tetragonal MoSi2(110) ∥ wurtzite AlN(000-1) (N-terminated) coincidence interface with C on an Si site, one solute atom per 0.71 nm², matched at 4:9 surface cells, rotated by 0.1°, AlN strained by -2.8% and -3.1% / DFT-PBEsol (remark: the same calculation in r2SCAN missed its lab check; an idealized interface, with no sites tried inside the AlN; the conductor would break within itself first; the fracture surfaces are metastable) / Δ(2γ_int) per solute atom in the Rice-Wang model, solute on the MoSi2 fracture surface (negative = embrittling) -1.56 eV
short-circuited Ir(111)/Hf0.5Zr0.5O2(111)/Ir(111) capacitor with the film in the ferroelectric Pca2_1 phase, 6 cation planes thick, ordered alloy, fcc Ir strained to fit the film, abrupt single-domain model, polarization counted from cubic fluorite, with 1/2 F added for each outermost cation at its top interface, polarized toward the top interface / RPBE on r2SCAN+rVV10 geometries (remark: the same calculation in HSE06 missed its lab check) / conduction-band offset from the electrode Fermi level (P away from the interface) 1.97 eV / n-type Schottky barrier with polarisation pointing towards the interface 2.23 eV / Φp (P pointing away from the interface) 2.22 eV / Φp (P pointing toward the interface) 1.96 eV
non-crystalline In-Zn oxide of metal composition In:Zn = 1:1, In atom (bonded to 5 O; 3.93 Å from the defect) at interstitial H (charge -1; as H on metal; nearest metals In at 1.8 Å, Zn at 2.6 Å, In at 3.1 Å, Zn at 3.1 Å and Zn at 3.1 Å) / DFT-r2SCAN (remark: such values missed their lab check, which had only other elements; a learned potential made the glass; usually not the lowest form at this charge) / QCC C_Q for In-115 -161 MHz / electric field gradient asymmetry parameter 0.85
ordered Hf0.5Zr0.5O2 (Pc), F-Sr pair (F(O)–Sr(Hf)), polar orthorhombic phase, Hf and Zr in alternate (001) planes, charge 0, spin 1/2, on the O site with 2 Hf and 1 Zr at a mean 2.11 Å, about C1 symmetry, nucleus: Hf with 7 O at 2.09 to 2.19 Å, 2.12 Å from the atom with the most spin / DFT-HSE06 (remark: this charge is never the stable one; the defect's images may have set the spin's place; the isotropic part lacks core polarization) / ¹⁷⁷Hf principal hyperfine coupling constant (smallest in magnitude) -14.1 MHz / ¹⁷⁷Hf HFC principal value Aii (second largest in magnitude) -14.3 MHz / hafnium-177 hyperfine interaction tensor eigenvalue farthest from zero -15.6 MHz
amorphous In-Ga oxide (In:Ga = 1:1), H atom (of a hydroxyl; nearest O at 0.971 and 1.90 Å; its O has Ga at 1.99 Å (which has 5 O), In at 2.29 Å (6 O)) at interstitial H (charge -1; as a hydroxyl; nearest metals Ga at 2.4 Å, In at 2.5 Å, In at 2.6 Å, Ga at 3.1 Å and In at 3.2 Å) / HSE06 on r2SCAN geometries (remark: such values missed their lab check, which had only other elements; a learned potential made the glass; metals trap two of the electrons, and in HSE06 such forms are almost never as stable as charge +1; includes a lasting rearrangement of the glass) / nuclear quadrupole coupling constant C_Q of ²H 0.277 MHz / electric field gradient asymmetry parameter 0.02
amorphous HfO2 with 6.7 OH per nm², Cl atom (in Cl2Hf; bonded to Hf, and to Hf of the surface) of the adsorbed product of the step O-H* + O-HfCl3* → (O)2HfCl2* + HCl (earlier: HfCl4 binds at O-H and loses Cl as HCl), coverage 0.84 per nm² / PBEsol ΔSCF on r2SCAN+rVV10 geometries (remark: its lab check passed, but had no case like this; one small patch, and a learned potential made the glass; the product may have lower forms) / Cl 2p3/2 binding energy (referenced to the vacuum level of the adsorbate-free surface, calibrated to one measured line) 203.16 eV
non-crystalline Ga-Zn oxide of metal composition Ga:Zn = 2:1, O atom (neighbours Ga at 1.84 Å (which has 4 O), Ga at 1.84 Å (4 O), Zn at 2.05 Å (4 O); 2.13 Å from the defect) at an O vacancy (charge +2; the missing O was bonded to 1 Ga and 2 Zn; nearest metals Ga at 1.9 Å, Zn at 2.9 Å, Ga at 2.9 Å, Zn at 3.0 Å and Zn at 3.1 Å), 1 eV broadening, energy scale calibrated to ZnO's measured peak / r2SCAN with a full core hole (remark: such values missed their lab check; a learned potential made the glass) / E_onset (O K-edge, σ = 0.25 Mb) 532.48 eV / absorption-weighted mean photon energy ⟨E⟩ at the O K edge from 528 to 548 eV 538.86 eV / oxygen K-edge absorption peak energy (1st of 4 peaks) 534.0 eV / O K-edge XAS peak position (peak 2 of 4) 536.7 eV / oxygen K-edge NEXAFS peak position (3rd peak out of 4) 540.5 eV / 4th peak energy in O K-XANES (of 4 peaks) 545.4 eV
Ir(Me-amd)(CO)2* -> Ir(CH3NC(CH3)NCH2)(CO)2* + H* on Ir(111) with 5.6×10¹⁴ CO cm⁻² preadsorbed, 1.61 nm² cell, Me-amd: N,N'-dimethylacetamidinate / r2SCAN+rVV10//rev-vdW-DF2 (remark: the same calculation in rev-vdW-DF2 missed its lab check on clean surfaces' barriers; it binds differently on the clean surface) / transition-state destabilization relative to the clean surface, both energies referenced to the gas (positive = less stable) 1.13 eV
amorphous InGaZnO4 with 6.9 OH per nm², band of the Hf-O stretch of O bonded to Ga and Hf (mixed with the Ga-O stretch of O bonded to Ga and Hf; one mode per cell) at the reacting site after the step O-H* + HfCl4 → O-HfCl3* + HCl, 1.2 nm² cell / DFT-PBEsol (remark: such values missed their lab check in r2SCAN+rVV10; one small patch, and a learned potential made the glass; the product may have lower forms) / band position (harmonic approximation) 817 1/cm
low quartz (SiO2), N-Li pair (N(O)–Li(i)), charge +1, spin 1/2, about C1 symmetry, nucleus: O with 2 Si at 1.60 to 1.62 Å, 2.67 Å from the atom with the most spin / PBEsol on HSE06 geometries / isotropic hyperfine parameter a for ¹⁷O -0.78 MHz / anisotropic ¹⁷O hyperfine coupling constant b (A∥ = a + 2b) -7.76 MHz / oxygen-17 quadrupole coupling constant (QCC) -4.91 MHz / local spin population from Voronoi analysis 0.044 electrons
PtSSe-on-PtS2 bilayer, AbC BcA stacked, with the PtSSe layer ordered S-Pt-Se upward, sites lettered from the bottom, anions in capitals, strained to a common lattice / DFT (LDA) (remark: not checked against measurements) / VBM relative to the vacuum level above -5.277 eV / energy of the conduction band bottom with the top-side vacuum level set to zero -4.421 eV
GaAs (F-43m), O on As's site at the Ga core of the Frank partial of vacancy type, Burgers vector 1/3⟨111⟩, line along ⟨110⟩, fault plane (111), lowest core structure found, one defect per 16.0 Å of line / HSE06 on r2SCAN geometries (remark: the same calculation in r2SCAN missed its lab check in Si; includes the potential of a charged line, which depends on the cell) / segregation energy to the dislocation with EF at VBM + 0.1 eV, sign chosen so that positive means attraction 0.95 eV / segregation energy to the dislocation with EF at VBM + 1.22 eV, sign chosen so that positive means attraction 1.50 eV
aqueous cleavage of the Si-O bond of Si(OH)3-OB(OH)3⁻ (a cluster model of borosilicate glass) by HF with H3PO4, 3 further explicit waters, etchant at 1 mol/L, its parts already together, an alternative to the lowest path found, associative path / PBE0-D3(BJ)/SMD//B3LYP-D4 (remark: this method missed its lab check) / ΔG‡ at 25 °C (maximum rise in G from the reactants or any prior minimum) 63.8 kJ/mol
the gas-phase ligand exchange SiBr4 + Ga(CH3)3 → SiBr3CH3 + Ga(CH3)2Br / transition-state theory with Eckart tunneling on ωB97M-V//ωB97X-D3(BJ) (remark: not checked against measurements) / common logarithm of the high-pressure limiting rate coefficient in cm³ molecule⁻¹ s⁻¹ at 100 °C -30.4 / common logarithm of the high-pressure limiting rate coefficient in cm³ molecule⁻¹ s⁻¹ at 200 °C -27.1 / common logarithm of the high-pressure limiting rate coefficient in cm³ molecule⁻¹ s⁻¹ at 300 °C -25.0 / common logarithm of the high-pressure limiting rate coefficient in cm³ molecule⁻¹ s⁻¹ at 400 °C -23.4
the reaction Al(dmap)Cl2* → AlCl2* + dmap* on Al/Cu-terminated θ-CuAl2(101), dmap: 1-dimethylamino-2-propoxide / r2SCAN+rVV10//rev-vdW-DF2 (remark: this method puts whole depositions too far uphill) / ΔE_rxn (species adsorbed separately) 0.77 eV
O-vacancy defect in an a-In-Si-O film composition of In:Si = 14:1 (atomic) / HSE06 (relaxed in HSE06) (remark: a learned potential made the glass; not checked against measurements; the RPA puts such levels lower in energy; leaves out sites that trap nothing; some of its traps are shallow in r2SCAN, and may ionise in a larger cell) / standard deviation of the (+2/0) charge transition level over sites 0.48 eV / standard deviation of the (+2/0) charge transition level over sites, after any downhill hop in each charge state 0.33 eV / σ of ε(+2/0) over sites, both charges on the same site 0.31 eV
aqueous-phase hydrolysis of the Ge-Si linkage by water in the GeH2(SiH3)-SiH3 cluster representing SiGe, 1 further explicit water, in pure water, direct path with no adduct / B3LYP-D4/C-PCM (remark: this method missed its lab check; ωB97M-V's barriers for Ge and SiGe are far above those from measured etch rates) / rise in G at 25 °C evaluated between the same two points as the ωB97M-V barrier 212.7 kJ/mol
Si2N2O (Cmc21), substitutional Co impurity at the Si site (Co(Si)), charge -2, spin 3/2, about C1 symmetry, nucleus: N with 2 Si at 1.65 Å and 1 Co at 1.96 Å, 1.96 Å from the atom with the most spin, the lower in isotropic coupling's size of 2 such / DD-PBE0 on HSE06 geometries / ¹⁴N isotropic hyperfine coupling constant 4.39 MHz / ¹⁴N anisotropic hyperfine constant b (A∥ = a + 2b) 0.74 MHz / local spin population from Voronoi analysis 0.050 electrons
non-crystalline In–Ga–Zn oxide with [In]:[Ga]:[Zn] = 2:3:1, O atom (neighbours Ga at 1.86 Å (which has 4 O), Zn at 2.15 Å (5 O), In at 2.19 Å (5 O), In at 2.23 Å (6 O); 3.33 Å from the defect) at an O vacancy (charge 0; the missing O was bonded to 2 In and 2 Ga; nearest metals Ga at 1.7 Å, In at 1.9 Å, Ga at 2.6 Å, In at 2.7 Å and Ga at 3.6 Å), 1 eV broadening, energy scale calibrated to ZnO's measured peak / r2SCAN with half a core hole (remark: such values missed their lab check; a learned potential made the glass) / E_onset (O K-edge, σ = 0.25 Mb) 531.64 eV / absorption-weighted mean photon energy ⟨E⟩ at the O K edge from 528 to 548 eV 538.73 eV / oxygen K-edge absorption peak energy (1st of 3 peaks) 535.5 eV / O K-edge XAS peak position (peak 2 of 3) 538.7 eV / oxygen K-edge NEXAFS peak position (3rd peak out of 3) 545.8 eV
non-crystalline In-Ga oxide of metal composition In:Ga = 3:1, 11 non-hydroxyl O atoms (those within 4 Å of the defect) at interstitial H (charge -1; as a hydroxyl; nearest metals Ga at 2.4 Å, In at 2.6 Å, In at 2.7 Å, In at 2.8 Å and In at 2.9 Å) / DFT-r2SCAN (remark: not checked against measurements; a learned potential made the glass; metals trap two of the electrons, and in HSE06 such forms are almost never as stable as charge +1; includes a lasting rearrangement of the glass; without the cell's charged background, about 0.2 eV higher per unit of positive charge) / average defect-induced change in the initial-state O 1s binding energy of the same atoms 0.13 eV
nitrogen vacancy near the Si3N4/GaN(1-100) interface, 0.5 Å into the GaN from interface 2, at a site bonded to 3 Ga + 1 Si, Fermi level at the VBM of GaN, against N2 molecules / DFT-r2SCAN (remark: one site in one model; not checked against measurements) / defect formation energy E_f for q = +1 2.59 eV / defect formation energy E_f for q = 0 4.36 eV / defect formation energy E_f for q = -1 6.27 eV / defect formation energy E_f for q = -2 9.78 eV / defect formation energy E_f for q = -3 13.24 eV
germanium (100)-(2×1) whose dimers each hold one SH and one hydrogen, with all SH on the same side of the row, etch step (*Ge)2(*GeH)Ge(SH) + H2O(g) + H2O(g) → (*Ge)(*GeH)Ge(OH)(SH) + *GeH + H2O(g) (H2O breaking the Ge-Ge back bond, with a second H2O as the proton's relay), at a site where one Ge atom starts bonded to S at 2.26, Ge at 2.45, Ge at 2.46, Ge at 2.50 Å, 1.28 nm² cell / r2SCAN+rVV10 (remark: this method missed its lab check on barriers) / activation energy from the adsorbed state 2.09 eV / ETS − E_separated reactants 1.07 eV / activation energy of the reverse reaction, measured from the adsorbed products 0.95 eV
reaction Mo(C6H6)2* + O* → Mo(C6H6)* + cyclo[CH(O)CHCHCHCHCH]* on Mo(111) / rev-vdW-DF2 (remark: this method puts whole depositions too far uphill) / ΔE_rxn (species adsorbed separately) -3.04 eV
(0001)-oriented hexagonal La2O3 with a hydroxylated surface carrying 10.0 OH sites per nm², surface O atom (bonded to 5 La; 3.2 Å below the adsorbate-free surface's top heavy atom) beside the adsorbed product of the step O-H* + O-Hf(C5H5)(NMe2)2* → (O)2Hf(C5H5)(NMe2)* + HNMe2 (earlier: HfCp(NMe2)3 binds at O-H and loses NMe2 as HNMe2), coverage 0.83 per nm² / r2SCAN ΔSCF on r2SCAN+rVV10 geometries (remark: its lab check passed, but had no case like this; one of several forms of this termination; the surface is metastable, as it has a lower form; the product may have lower forms; a little less sure, as it converged slowly) / O 1s binding energy (referenced to the vacuum level of the adsorbate-free surface, calibrated to one measured line) 531.72 eV
otherwise clean AlN(10-10), reaction Al(CH3)2* + H* → AlCH3* + CH4(g) (elimination from an adsorbed fragment; the group's CH3 leaves with the other site's H) at two bonded surface atoms (Al-H and N-Al(CH3)2), 1.23 nm² cell / r2SCAN+rVV10 (remark: not checked against measurements; a higher saddle may lie on the way; the forward barrier counts from a state in which a bond has already changed; the saddle covers only a later part of the step; the saddle covers only part of the step; the surface rearranged as it relaxed) / reverse barrier height measured from the adsorbed product state 0.81 eV
H transfer from CH3CH2OH* to dmap*, giving Hdmap* and CH3CH2O*, on Cu(111), Hdmap: 1-dimethylamino-2-propanol, dmap: 1-dimethylamino-2-propoxide / harmonic transition-state theory on RPBE//rev-vdW-DF2 / base-10 logarithm of the per-site forward rate constant in s⁻¹ at 200 °C and unit coverages 10.4 / base-10 logarithm of the per-site forward rate constant in s⁻¹ at 300 °C and unit coverages 10.6 / base-10 logarithm of the per-site forward rate constant in s⁻¹ at 400 °C and unit coverages 10.7 / 300 °C reverse rate constant per site at unit coverages, log10(k/s⁻¹) 10.9
β-Si3N4, Si-H pair (Si(N)–H(i)), on the N site with 3 Si neighbours at a mean 1.74 Å, net spin 1 μB at charge +1 and 0 μB at charge 0 / HISS (remark: one charge is never the lowest (negative U); this method missed its lab check) / (+/0) donor level above the valence band 1.73 eV / (+/0) donor level below the conduction band 4.89 eV
abstraction reaction SiH2Cl2 + Br → SiHCl2 + HBr in the gas phase / ωB97M-V//ωB97X-D3(BJ) / κ_Eck at 100 °C for the highest-lying TS 1 / κ_Eck at 200 °C for the highest-lying TS 1 / κ_Eck at 300 °C for the highest-lying TS 1 / κ_Eck at 400 °C for the highest-lying TS 1
gaseous (CH2SiH2)2, name: 1,3-disilacyclobutane / G0W0@ωB97X-D3(BJ)//ωB97X-D3(BJ) / vertical ionization energy from occupied level 7 (counted from the HOMO, degenerate levels as one) 14.1 eV / vertical ionization energy from occupied level 8 (counted from the HOMO, degenerate levels as one) 15.1 eV / vertical ionization energy from occupied level 9 (counted from the HOMO, degenerate levels as one) 16.9 eV / vertical ionization energy from occupied level 10 (counted from the HOMO, degenerate levels as one) 17.2 eV
CCHC(a) → CHC(a) + C(a) on Rh(211) precovered with 19.7 × 10¹⁴ O atoms/cm², 1.07 nm² cell / optB88-vdW//rev-vdW-DF2 (remark: the same calculation in rev-vdW-DF2 missed its lab check on clean surfaces' barriers; the surface itself rearranges; the layer rearranges into a higher form than its reference, and a lower one may exist; an adsorbed state may be short-lived; may include a further rebuilding of the surface) / Ea,rev (from separately adsorbed products) 1.51 eV
dimerized (100) surface of Si0.5Ge0.5 with (2×1) periodicity and one chlorine atom adsorbed on each dimer atom, reacted H2O2 (split into 2 × OH (on Si)), coverage 0.82 per nm² / r2SCAN on r2SCAN+rVV10 geometries (remark: one random arrangement of the alloy; other products may be lower) / adsorbate-induced VL shift vs. the surface before adsorption -0.23 eV
the reaction AlCl2F* → AlClF* + Cl* on Al-terminated D023-ZrAl3(110) / harmonic transition-state theory on optB88-vdW//rev-vdW-DF2 (remark: the same calculation in rev-vdW-DF2 missed its lab check on barriers) / log10(kf/s⁻¹) at 200 °C 10.7 / log10(kf/s⁻¹) at 300 °C 11.1 / log10(kf/s⁻¹) at 400 °C 11.3 / 300 °C reverse rate constant per site at unit coverages, log10(k/s⁻¹) 11.5 / log10 of the fraction of gas-phase collisions with the surface that lead to reaction at 300 °C 0.0